Q: What does r²SCAN give for an O atom (bonded to 1 In, 2 Ga and 1 Zn; to 1 In, 1 Ga and 1 Zn without the defect; 3.13 Å from the defect) at an O vacancy (charge 0; the missing O was bonded to 3 Ga; nearest metals Ga at 1.5 Å, Ga at 1.6 Å, Ga at 2.6 Å, Ga at 3.5 Å and Zn at 3.5 Å) in amorphous oxide with a metal composition of In:Ga:Zn = 1:4:1 (remark: not checked against measurements; a learned potential made the glass; with the core hole its sign may differ)?
A: The initial-state contribution to the O 1s binding energy shift from the average over O atoms in the defect-free film is 0.22 eV and the change in the atom's initial-state O 1s binding energy on introducing the defect is 0.79 eV.

Q: What does r²SCAN give for an O atom (bonded to 3 In and 1 Ga; 3.06 Å from the defect) at interstitial H (charge +1; as a hydroxyl; nearest metals Ga at 2.4 Å, In at 2.6 Å, Ga at 2.9 Å, In at 2.9 Å and In at 3.1 Å) in indium gallium oxide (amorphous, 2 In per 1 Ga) (remark: not checked against measurements; a learned potential made the glass; without the cell's charged background, about 0.2 eV higher per unit of positive charge; with the core hole its sign may differ)?
A: The initial-state contribution to the O 1s binding energy shift from the average over O atoms in the defect-free film is 0.64 eV and the change in the atom's initial-state O 1s binding energy on introducing the defect is 0.01 eV.

Q: What does r²SCAN give for an O atom (bonded to 3 In and 1 Zn; 1.74 Å from the defect) at interstitial H (charge -1; as a hydroxyl; nearest metals In at 2.4 Å, In at 2.5 Å, In at 2.6 Å, Zn at 2.6 Å and In at 2.9 Å) in amorphous In-Zn oxide (In:Zn = 2:1) (remark: not checked against measurements; a learned potential made the glass; the structure isn't a minimum in HSE06; it may ionize in a larger cell; metals trap two of the electrons, and in HSE06 such forms are almost never as stable as charge +1; includes a lasting rearrangement of the glass; without the cell's charged background, about 0.2 eV higher per unit of positive charge; with the core hole its sign may differ)?
A: The initial-state contribution to the O 1s binding energy shift from the average over O atoms in the defect-free film is 0.07 eV and the change in the atom's initial-state O 1s binding energy on introducing the defect is 0.24 eV.

Task: estimate the r²SCAN result for an O atom (bonded to 1 Ga and 2 Zn; 3.99 Å from the defect) at an O vacancy holding one H (charge +1; as H on metal; the missing O was bonded to 2 Ga and 1 Zn; nearest metals Ga at 1.8 Å, Ga at 1.9 Å, Zn at 2.6 Å, Zn at 2.9 Å and Ga at 3.3 Å) in gallium zinc oxide (amorphous, 1 Ga per 1 Zn) (remark: not checked against measurements; a learned potential made the glass; without the cell's charged background, about 0.2 eV higher per unit of positive charge; with the core hole its sign may differ).
Answer: initial-state contribution to the O 1s binding energy shift from the average over O atoms in the defect-free film -0.11 eV and change in the atom's initial-state O 1s binding energy on introducing the defect -0.10 eV